First-principles data

Q: What does hybrid DFT (HSE06) give for FeSO₄F [P1̄, #2]?
A: The calculated smallest valence-to-conduction band separation at the same k-point is 3.81 eV.

Q: What does DFT (r2SCAN) give for RhNi₂Co₅ [Pmmn, #59]?
A: The magnetization M is 1.44 Bohr magnetons per atom.

Task: estimate the DFT (r2SCAN) result for K2LiBS3 [C2].
Answer: electron effective mass 3.20 m₀

Q: What does r2SCAN+U give for rhombohedral MnNiLa₂O₆ [R3̄, #148]?
A: The band gap pressure coefficient is 7.4 meV/GPa, the calculated hydrostatic deformation potential of the gap (dE_g/dlnV) is -1.32 eV, the calculated change in the smallest direct energy gap per unit volumetric strain is -1.73 eV, the normalized volume derivative of the magnetic moment, (V/M)(dM/dV) is 0.22 and the bulk modulus B is 179 GPa.